Computed values

Formula	Theory	Remark	Substitution energy of Ta for Rh relative to bulk Ta and bulk Rh [eV]
single Ta dopant replacing a host atom 4.3 Å under the Rh(111) surface	RPBE on rescaled rev-vdW-DF2 geometries	the same calculation in rev-vdW-DF2 missed its lab check on pure metals	-2.06